Task: estimate the r2SCAN result for Bi2TeO6 (space group Cmce, orthorhombic).
Answer: ε∞ 5.41

Task: estimate the r2SCAN result for RbB2F7 (space group P1, triclinic).
Answer: ε∞ 1.84

Task: estimate the r2SCAN result for 2H-cadmium iodide.
Answer: ε∞ 4.50, lowest optical phonon frequency at Γ 52 cm-1, maximum phonon frequency ω_max at Γ (with NAC) 146 cm-1 and smallest principal static dielectric constant 4.53
Experiment gives CdI2 (phase not stated) an electronic permittivity of 4.6 (in the basal plane, infrared reflectivity).

Task: estimate the r2SCAN result for CaAlSiO5H (space group P212121, orthorhombic).
Answer: ε∞ 2.99, lowest optical phonon frequency at Γ 142 cm-1, maximum phonon frequency ω_max at Γ (with NAC) 2795 cm-1 and mean wavenumber of the polar vibrational modes 324 cm-1

Task: estimate the r2SCAN result for KNbWO6 (space group Pnma).
Answer: ε∞ 4.53, wavenumber of the softest optical phonon -93 cm-1, maximum phonon frequency ω_max at Γ (with NAC) 976 cm-1, largest principal refractive index 2.18 and largest principal component of the Born dynamical charge on niobium 11.74 e

Task: estimate the r2SCAN result for LuPaO4 (space group R-3m).
Answer: ε∞ 4.97, lowest optical phonon frequency at Γ 92 cm-1, maximum phonon frequency ω_max at Γ (with NAC) 639 cm-1 and mean wavenumber of the polar vibrational modes 236 cm-1

Task: estimate the r2SCAN result for VTiN3 (space group Cc, monoclinic).
Answer: ε∞ 8.39, lowest optical phonon frequency at Γ 148 cm-1 and maximum phonon frequency ω_max at Γ (with NAC) 1037 cm-1

Task: estimate the r2SCAN result for Ca4Si3O11H2 (space group Ama2, orthorhombic).
Answer: ε∞ 2.75, lowest optical phonon frequency at Γ 52 cm-1, maximum phonon frequency ω_max at Γ (with NAC) 3767 cm-1 and mean wavenumber of the polar vibrational modes 205 cm-1

Task: estimate the r2SCAN result for lithium tetrafluoroaurate (space group C2/c, monoclinic).
Answer: ε∞ 2.54, wavenumber of the softest optical phonon 70 cm-1, maximum phonon frequency ω_max at Γ (with NAC) 642 cm-1 and ν(Li) for oscillation in unison with its own images 353 cm-1

Q: What does r2SCAN give for cerussite (PbCO3) (space group Pnma)?
A: The ε∞ is 3.84, the lowest optical phonon frequency at Γ is 21 cm-1 and the maximum phonon frequency ω_max at Γ (with NAC) is 1508 cm-1.

Task: estimate the r2SCAN result for Be3Y2Si9O24 (space group P6/m, hexagonal).
Answer: ε∞ 2.45, lowest optical phonon frequency at Γ 7 cm-1 and maximum phonon frequency ω_max at Γ (with NAC) 1259 cm-1

Task: estimate the r2SCAN result for Ta3ScN6 (space group R-3, rhombohedral).
Answer: ε∞ 9.67, wavenumber of the softest optical phonon 101 cm-1, maximum phonon frequency ω_max at Γ (with NAC) 824 cm-1, largest principal refractive index 3.19 and largest principal component of the Born dynamical charge on scandium 6.04 e

Task: estimate the r2SCAN result for Ba2Li3F7 (space group P-421m, tetragonal).
Answer: ε∞ 2.10, lowest optical phonon frequency at Γ 51 cm-1, maximum phonon frequency ω_max at Γ (with NAC) 645 cm-1 and mean wavenumber of the polar vibrational modes 154 cm-1

Task: estimate the r2SCAN result for NbSi2P4H (space group P63/mmc).
Answer: ε∞ 10.69

Task: estimate the HSE06 result for Li2MgC2N4 (space group P-3m1, trigonal).
Answer: ε∞ 2.96, lowest optical phonon frequency at Γ 61 cm-1 and maximum phonon frequency ω_max at Γ (with NAC) 2291 cm-1

Task: estimate the r2SCAN result for RbCdScTe3 (space group R-3m).
Answer: ε∞ 6.87, wavenumber of the softest optical phonon 19 cm-1, maximum phonon frequency ω_max at Γ (with NAC) 231 cm-1, largest principal refractive index 2.73 and largest principal component of the Born dynamical charge on scandium 4.60 e